Simulation summary

## KPd₂O₃ in R-3m, #166, T/K = 300
r²SCAN results
frequency below which heat is carried (50%): 71 cm-1
frequency below which heat is carried (90%): 245 cm-1

## MgSiO3 post-perovskite in Cmcm, at 600 K
r²SCAN results
frequency below which heat is carried (50%): 231 cm-1
frequency below which heat is carried (90%): 585 cm-1

## Nd2MoO6 in I41/acd, at 600 K
r²SCAN results
frequency below which heat is carried (50%): 88 cm-1
frequency below which heat is carried (90%): 504 cm-1

## Cs₃P₆N₁₁ in P4₁32, #213, T/K = 600
r²SCAN results
frequency below which heat is carried (50%): 68 cm-1
frequency below which heat is carried (90%): 654 cm-1